compound, symmetry, case, method, remark, result
NbTiCo4, F-43m, -, DFT (PBEsol), -, volume per atom 11.9 Å³/atom
B3 hafnium nitride, -, "(110) biaxial strain, ε = +2%", PW91, -, density of states within about 0.2 eV of the Fermi energy 0.329 states/eV per atom; mean carrier speed at the Fermi energy 7.296 10⁵ m/s
CuAlPBr, -, isolated sheet, r2SCAN meta-GGA, doubtful, density of states within about 0.2 eV of the Fermi energy 0.468 states/eV per atom
KNaBr3, R-3c, -, DFT (PBE), -, D_calc 3.006 g cm⁻³; average nearest-neighbor distance 2.994 Å; lattice constant a 8.387 Å; unit cell dimension c 16.42 Å; average of the 6 shortest interatomic distances from the Na site 2.898 Å
alpha-bismuth ferrite, -, -, WC, -, effective mass of electrons 3.40 m_0
ordered Cd0.5Zn0.5O, Cm, "(001) biaxial strain, ε = +0.75%", CHGNet 0.3.0 (machine-learned potential), -, volume per atom 14.7 Å³/atom
Cu2PbZrTe4, Pm, -, HSEsol, -, calculated band-gap energy 0.27 eV
Cd3AsBi, Cmme, -, PET-MAD-S 1.6 (machine-learned potential), -, volume per atom 28.7 Å³/atom